Compound; System; Theory; Remark; Result
bare β-Si3N4(0001); "surface N atom (bonded to 2 Si, and to C of the adsorbate; 0.3 Å below the adsorbate-free surface's top heavy atom) beside reacted CHF3 (split into CHF (on N) and 2 × F (on Si)), coverage 0.67 per nm²"; r2SCAN ΔSCF on r2SCAN+rVV10 geometries; "its lab check passed, but had no case like this; the surface is metastable, as it has a lower form; other products may be lower"; initial-state part of the N 1s shift (relative to the substrate's own line) 2.50 eV
W(110) (clean surface); "N atom (in C8H24N4Ta; bonded to 2 C and Ta) of reacted Ta(NMe2)5 (split into C8H24N4Ta (on W) and C2H6N (on W)), coverage 0.88 per nm²"; r2SCAN ΔSCF on r2SCAN+rVV10 geometries; "not checked against measurements; other products may be lower"; initial-state part of the N 1s shift (relative to N bonded to 2 C and Ta in gaseous Ta(NMe2)5, a mean over 5 such atoms, after adding the adsorbate-free surface's work function) 1.70 eV
bare cubic TaN(100), distorted; "N atom (bonded to 2 C and Zr, and to Ta of the surface; N-C 1.47 to 1.48 Å, N-Zr 2.33 Å, N-surface Ta 2.33 Å; one of 2 alike) of intact adsorbed Zr(NEtMe)4, coverage 0.65 per nm²"; r2SCAN ΔSCF on r2SCAN+rVV10 geometries; "not checked against measurements; the thin slab distorts; the surface is metastable, as it has a lower form; the slab is probably too thin, so it may be 0.4 eV off"; initial-state part of the N 1s shift (relative to N bonded to 2 C and Zr in gaseous Zr(NEtMe)4, after adding the adsorbate-free surface's work function) 1.55 eV
pseudomorphic Al0.25Ga0.75N on GaN(0001); "N atom (bonded to 1 Al at 1.90 Å and 3 Ga at 1.95 to 2.00 Å; 3.1 Å from the defect's centre; 1.6 Å into the Al0.25Ga0.75N from the interface at the N face (000-1) of GaN) at an N vacancy (charge 0; spin moment 1 μB; 1.6 Å into the Al0.25Ga0.75N from the interface at the N face (000-1) of GaN) in a stack"; PBEsol ΔSCF on HSE06 geometries; "atoms' shifts narrowly missed their lab check; one small model of the interface; the alloy is an ordered stand-in; includes this model's interface dipole"; "initial-state part of the N 1s shift (relative to the mean line inside the GaN without the defect) -0.12 eV; final-state (screening) part of the N 1s shift (relative to the mean line inside the GaN without the defect) -0.02 eV"